DFT results

r2SCAN-L gives the Mg_P[0] defect in tetragonal SrMgPd₅P₂ (P4/mmm) (36-atom supercell, referenced to the pure elements) (remark: doubtful: it includes the strain energy of another functional's geometry) a formation energy of 1.43 eV.
HSE06 predicts that Nb8CuNi3Al12 (R-3m) (remark: doubtful: it includes the strain energy of another functional's geometry) has a ΔE_f of -0.56 eV/atom.